First-principles data

Calculations on ZrTi5AgIn (Pmm2) with DFT (r2SCAN) yield a mean distance from Ti to its 14 nearest neighbours of 3.049 Å.